Calculations on Mo5 Ta1 Ti2 in No. 123 with DFT (LDA) (remark: doubtful: it includes the strain energy of another functional's geometry) yield an energy relative to the I4/mmm ordering of -2.230 meV per atom.
With vdW-DF-C09, we obtain for Sc4CSeS2 in Cccm (remark: doubtful: it includes the strain energy of another functional's geometry) an energy relative to the I4/mmm ordering of 15.02 meV per atom.
Calculations on Mg4Pd3Cu in Pmmm with r2SCAN+D3(BJ)+SOC (remark: doubtful: it includes the strain energy of another functional's geometry) yield an energy relative to the I4/mmm ordering of -0.884 meV per atom.
Calculations on Al3 As4 In1 in No. 13 with MACE-MPA-0 (machine-learned potential) yield an energy relative to the I4/mmm ordering of -25.30 meV per atom.
With PET-OMat-S (machine-learned potential), we obtain for Co4 Ge1 Mn3 in No. 123 an energy relative to the I4/mmm ordering of 23.62 meV per atom.
With hybrid DFT (HSE06), we obtain for V6WPd in Pmmm (remark: doubtful: it includes the strain energy of another functional's geometry) an energy relative to the I4/mmm ordering of -44.58 meV per atom.
With GAM, we obtain for Sc6Cu4AlIn in Pmmm (remark: doubtful: it includes the strain energy of another functional's geometry) an energy relative to the I4/mmm ordering of -3.217 meV per atom.
Calculations on NbW2Al in P4/mmm (P4/mmm order with 33% unlike pairs) with RPA@r2SCAN yield an energy relative to the I4/mmm ordering of -66.20 meV per atom.
Calculations on Sc2Hf2Pd9Pt3 in C2/m with WC (remark: doubtful: it includes the strain energy of another functional's geometry) yield an energy relative to the I4/mmm ordering of -0.038 meV per atom.
With hybrid DFT (HSE06), we obtain for Cs3 F1 H2 in No. 63 an energy relative to the I4/mmm ordering of -0.823 meV per atom.
Calculations on Au4 Bi1 Sb1 Sn2 in No. 3 with DFT (LDA) (remark: doubtful: it includes the strain energy of another functional's geometry) yield an energy relative to the I4/mmm ordering of -0.697 meV per atom.
Calculations on Mo2 Nb1 W5 in No. 123 with optB88-vdW (remark: doubtful: it includes the strain energy of another functional's geometry) yield an energy relative to the I4/mmm ordering of 0.173 meV per atom.
With DFT (r2SCAN), we obtain for Cu3 Ga1 Pd4 in No. 47 (remark: doubtful: it includes the strain energy of another functional's geometry) an energy relative to the I4/mmm ordering of 13.82 meV per atom.
With HSEsol, we obtain for Bi1 Sc4 Se3 in No. 47 (remark: doubtful: it includes the strain energy of another functional's geometry) an energy relative to the I4/mmm ordering of -12.50 meV per atom.
Calculations on Ir2 Ni1 in No. 63 with hybrid DFT (HSE06) (remark: doubtful: it includes the strain energy of another functional's geometry) yield an energy relative to the I4/mmm ordering of 17.97 meV per atom.
With hybrid DFT (HSE06), we obtain for Y4Sb3Bi in P2/c (remark: doubtful: it includes the strain energy of another functional's geometry) an energy relative to the I4/mmm ordering of -1.133 meV per atom.